Computed values

| crystal | system | theory | remark | Ga 2p3/2 binding energy (referenced to the vacuum level of the adsorbate-free surface, calibrated to one measured line) [eV] |
|---|---|---|---|---|
| clean β-Ga2O3(010) slab | surface Ga atom (bonded to 4 O, and to N of the adsorbate; 0.2 Å below the adsorbate-free surface's top heavy atom) beside reacted SiMe2(NMe2)2 (split into C4H12NSi (on Ga and O) and C2H6N (on Ga)), at a coverage of 0.73/nm² | PBEsol ΔSCF on r²SCAN+rVV10 geometries | its lab check passed, but had no case like this; the surface is metastable, as it has a lower form; its calibration, in a metal, may not carry over; other products may be lower | 1122.95 |